Mn2Co4Al3In3 (I4/mmm, no. 139) by r2SCAN+rVV10 -> ΔEf -0.09 eV atom⁻¹
Ti3Ta3Si4 (Amm2, no. 38) by PET-OMAD-S (machine-learned potential) -> ΔEf -0.80 eV atom⁻¹
CaAl2As2 (R-3m, no. 166) by RPA@r2SCAN -> ΔEf -0.83 eV atom⁻¹
PbSnS2 (Amm2, no. 38) by rev-vdW-DF2 -> ΔEf -0.63 eV atom⁻¹